{"compound": "TaSi2", "space_group": "P4/nmm", "measured": "TaSi2 (P6222): resistivity = 46 μΩ cm (silicide on bulk Si)", "method": "r2SCAN meta-GGA", "intrinsic resistivity at 300 K [μΩ·cm]": 21}
{"compound": "Zr2GeSi2", "space_group": "C2/c", "method": "DFT (PBEsol)", "intrinsic resistivity at 300 K [μΩ·cm]": 67}
{"compound": "Zr2GaN", "space_group": "P6_3/mmc", "method": "DFT (PBEsol)", "intrinsic resistivity at 300 K [μΩ·cm]": 25}
{"compound": "Sc2Si3", "space_group": "Fdd2", "method": "r2SCAN meta-GGA", "intrinsic resistivity at 300 K [μΩ·cm]": 48}